W-site-doped 2H-WS2 (P63/mmc) with an atomic ratio Nb/(W + Nb) of 4.17% (7.7×10²⁰ cm⁻³), bulk layered crystal, periodic array of neutral dopants, at the undoped r2SCAN+rVV10 lattice, site symmetry -6m2; r²SCAN+rVV10 (remark: not checked against measurements); average Nb nearest-neighbor distance: 2.446 Å; off-centre displacement of niobium: 0.00 Å; mean nearest-neighbour distance at the substitution site in the pristine host: 2.409 Å
rutile TiO2 supercell (8 formula units) with 1 Ce substituting for Ti, stress-free, space group Cm; PBEsol (remark: not checked against measurements); softest optical mode frequency at Γ (24 atoms per cell, LO-TO splitting not included): 31 1/cm; highest Γ-point optical phonon frequency (24-atom cell, without LO-TO splitting): 790 1/cm
α-cristobalite SiO2(101) with 4.9 single silanols per nm², etch step (*O)GeF3 + HF(g) → *OH + GeF4(g) (HF breaking the last Ge-O back bond; once the site has reacted with 2 HF; Ge in place of the reacting Si atom; the site also has a dative bond to *OH), 1.63 nm² cell; RPBE//r²SCAN+rVV10 (remark: not checked against measurements; the reference surface relaxed to a lower form); E_ads = E(surface + reactant) − E(surface) − E(reactant): -0.24 eV; ΔE (separated reactants → separated products): -0.50 eV; energy of the separated products relative to the separated reactants for the best site found: -0.51 eV
a 6-atom Cu cluster on Ag(111), unreacted with the surface; PBEsol (remark: the same calculation in r2SCAN+rVV10 missed its lab check); energy of the heaped or upright form less the flat-lying form: 0.12 eV
*HCOOH → *CHOH + *O on CO*-precovered Rh(111), 9.9 CO* nm⁻², simulation cell of 1.01 nm² in the surface plane; RPBE//rev-vdW-DF2 (remark: the barrier may be too high, as the path starts above the reactants' lowest state; the clean surface's value is doubtful); ΔΔE_TS (covered − clean, each vs. gas phase): 1.41 eV
amorphous indium zinc oxide with an atomic In:Zn ratio of 2:1, In atom (bonded to 6 O; 3.51 Å from the defect) at interstitial H (charge +1; as a hydroxyl; nearest metals Zn at 2.7 Å, In at 2.7 Å, In at 2.9 Å, Zn at 3.0 Å and In at 3.2 Å); LAK on r²SCAN geometries (remark: such values missed their lab check, which had only other elements; a learned potential made the glass); ¹¹⁵In nuclear quadrupole coupling constant (C_Q): 245 MHz
antipolar orthorhombic (Pbca) ZrO2 with Ge on 12.5% of the cation sites, with the dopants clustered on neighbouring sites, Zr28Ge4O64 cell at its equilibrium lattice parameters; PBEsol (remark: not checked against measurements); relative energy (polar Pca2_1 phase = 0): 56.4 meV per formula unit
gaseous MoEtCl3, name: trichloro(ethyl)molybdenum; ωB97M-V//ωB97X-D3(BJ); Mo 4d AO contribution to the ionized MO (vertical ionization): 68 %; Cl 3p AO contribution to the ionized MO (vertical ionization): 26 %; root-mean-square (RMS) radius of the orbital from which the electron is removed in vertical ionization: 1.6 Å
ZB GaAs, Al_i center, defect charge of +1; HSE06; nearest-neighbor Al–As distance: 2.42 Å; spring constant for stretching between aluminum and the closest arsenic atom: 7.2 eV/Å²; interatomic distance r between Al and its 2nd–4th closest As atoms: 2.52 Å; Al–As stretching force constant for the 2nd to 4th nearest As atoms: 4.8 eV/Å²; nearest-neighbor Al–Ga distance: 2.62 Å; spring constant for stretching between aluminum and the closest gallium atom: 3.9 eV/Å²
uncovered (110) face of molybdenum, surface Mo atom (bonded to 10 Mo, and to F of the adsorbate; level with the adsorbate-free surface's top heavy atom; one of 7 alike) beside the adsorbed product of the step WF4* → WF3* + F* (earlier: WF6 dissociates at its bond to F, then the fragment gives F to the face), adsorbed at a surface density of 0.89 × 10¹⁴ per cm²; r²SCAN on r²SCAN+rVV10 geometries (remark: the product may have lower forms); Bader effective charge of molybdenum in the ground state: 0.17 e; atoms-in-molecules (AIM) charge on Mo with the core vacancy present and its charge counted: -0.25 e; initial-state ΔBE(Mo 3d5/2) range across like atoms (max − min): 0.26 eV
HCl adsorbed on bare β-Ga2O3(010), coverage 0.73 per nm², intact; r²SCAN+rVV10 (remark: the surface is metastable, as it has a lower form; at best metastable, as a reacted form is lower in r2SCAN+rVV10); minimum Cl-Ga distance between adsorbate Cl and surface Ga: 2.72 Å; largest Cl-H bond length change upon adsorption: 0.007 Å
beta-Si3N4 (space group P6_3/m), Sb_N center, N sublattice position coordinated by 3 Si atoms, mean separation 1.74 Å, total spin magnetization 1 μB (charge state +3), 0 μB (charge state +2), metastable state of the +2 defect; r2SCAN (remark: it has rearranged away from the named sites; this method missed its lab check); (3+/2+) charge transition level above the VBM: 0.02 eV; (3+/2+) charge transition level below the CBM: 4.97 eV